First-principles data

When Gd$_{2}$W$_{3}$O$_{12}$ (Pbcn) is calculated with r²SCAN, the formation energy is -2.81 eV per atom. In the lab, Gd2W3O12 (C2/c) shows a formation enthalpy of -4607 kJ/mol (298 K).
When ScCuAuGa (F-43m) is calculated with r²SCAN, the formation energy is -0.50 eV per atom.
We ran r²SCAN on HfNiSb (P-6m2) and found that its formation energy is -0.43 eV per atom.
When LiPoO2Br (P21/m) is calculated with r²SCAN, the formation energy is -1.37 eV per atom.